First-principles data

Cu2Ga3NiSc2Zr in Amm2 | PET-OMat-S (machine-learned potential) (remark: doubtful: it relaxed to a cell whose proportions differ from the given one's by over 8%) | θD^el: 353.0 K
Ba3CaZn4Sn4 in C2/m | SevenNet-l3i5 (machine-learned potential) | θD^el: 170.0 K
CoH3Sc in Cmcm | DFT-r2SCAN | θD^el: 697.1 K
Pt5W in Cmmm | DFT-PBEsol | θD^el: 296.1 K
Ba2O4PbSr in Cmmm | DFT-HSE06 | θD^el: 309.3 K
MgPd6Zn5 in Cmmm | DFT-PBEsol | θD^el: 340.4 K
AlPd6Ti5 in Immm | EAM (force field) (remark: doubtful: it relaxed to a cell whose proportions differ from the given one's by over 8%) | θD^el: 270.3 K
AlNbW2 in Immm | DFT-r2SCAN | θD^el: 272.6 K
Al2AuCaPt in Fmm2 | DFT-PBEsol | θD^el: 221.1 K
CoPSe in Pca2_1 | DFT-PBEsol | θD^el: 577.5 K
In2Pd in Fddd | DFT-PBEsol | θD^el: 247.3 K
CrGeMnV in F-43m | DFT-PBEsol (remark: doubtful) | θD^el: 498.3 K
AlIn3SbTe3 in Immm | PET-MAD-S 1.6 (machine-learned potential) | θD^el: 215.1 K
ClF4Ge2IK2 in Pm | DFT-r2SCAN | θD^el: 117.2 K
C3O8Si in C2 | SevenNet-0 (machine-learned potential) | θD^el: 667.1 K
InNY2 in Cmcm | DFT-PBEsol | θD^el: 377.2 K